Calculated properties

r2SCAN gives Ba6V4SeS15 [R3c] (temperature: 300) a phonon thermal conductivity κ_ph in the direction where it is highest, from the Boltzmann equation with r2SCAN at room temperature of 0.30 W/m-K, a directionally averaged lattice thermal conductivity κ_l at room temperature for a monoisotopic composition (Peierls–Boltzmann equation, r2SCAN) of 0.29 W/m-K, a four-phonon (4ph) share of scattering among the phonons responsible for heat transport at room temperature from the Peierls–Boltzmann equation in r2SCAN of 19.0 %, a phonon mean free path at 50% cumulative lattice thermal conductivity at room temperature (BTE, r2SCAN) of 1.2 nm, a lattice thermal conductivity κ_a at room temperature from r2SCAN BTE calculations of 0.29 W/m-K and a component of the lattice thermal conductivity tensor along b at room temperature (DFT-r2SCAN, BTE) of 0.29 W/m-K. r2SCAN predicts that NbInO3 (0001) [R-3] has a specific surface energy of 0.04 J m-2. r²SCAN+U predicts that TlTiO(AsO4) [Pna21] has a density ρ of 5.68 g/cm3 and an energy relative to competing phases of -43 meV atom⁻¹. r²SCAN+rVV10 gives the (012) surface of PF3 [Pnma] a specific surface energy of 0.09 J m-2. r2SCAN gives NiMo7Sc2 [P4/mmm] a density ρ of 8.47 g/cm3, a cohesive energy E_c of 5.29 eV per atom and a D(E_F) of 0.44 per eV per atom. r²SCAN+rVV10 predicts that Al9Be3C3N7 [R3m] has an atomic volume of 9.8 Å³/atom. HSE06 predicts that CrZnKO4F [Pna2_1] has a calculated E_g^dir of 3.82 eV. HSE06 predicts that ordered Mg0.5Zn0.5Se [R3m] has a calculated E_g^dir of 2.77 eV. r2SCAN gives HgGe6SiSbAs [Imm2] a magnetic moment per atom of 0.00 Bohr magnetons per atom. r²SCAN's bands with HSE06's correction to the gap (with spin-orbit coupling) gives PdFeCa2H6 [Fm-3m] (temperature: 600, doping: 21) a calculated CBM − VBM energy difference with spin-orbit interaction (negative for overlap) of 1.50 eV. r2SCAN gives Na3PO4 [I-42m] a magnetic moment per atom of 0.00 Bohr magnetons per atom. r2SCAN predicts that Au2Pd2Lu [Cmmm] has a density ρ of 15.00 g/cm3, an energy relative to competing phases of 17 meV atom⁻¹, a cohesive energy E_c of 4.60 eV per atom and a D(E_F) of 0.17 per eV per atom. r2SCAN predicts that InYO2 [R3m] has an atomic volume of 18.1 Å³/atom. r²SCAN+rVV10 gives GaLiGe2Si5As2 [P31m] a Debye sound velocity of 3.15 km s⁻¹, a longitudinal sound velocity along the fastest direction of 6.56 km s⁻¹, a slowest speed of sound in any crystal direction of 1.91 km s⁻¹, a polycrystalline specific acoustic impedance ρv_L of 20.0 MRayl and a minimum lattice thermal conductivity at room temperature (Cahill model) of 0.75 W/m-K. r²SCAN+rVV10 gives Ag3K2CsP2 [R-3m] a ΔH_f of -0.42 eV per atom. r²SCAN+rVV10 gives Al2Zn5Mg2O14H14Br4Cl2F4 [P-1] a calculated Kane energy at the minimum direct band gap of 0.00 eV.